Computed values

arsenic in the (001) face of silicon with the antimony chemical potential set to Δμ = −0.65 eV
functional: LDA
surface energy: 1.14 J/m²
clearing potential: -0.909 eV
distance to a phase boundary: 0.26 eV
segregation energy: -1.14 eV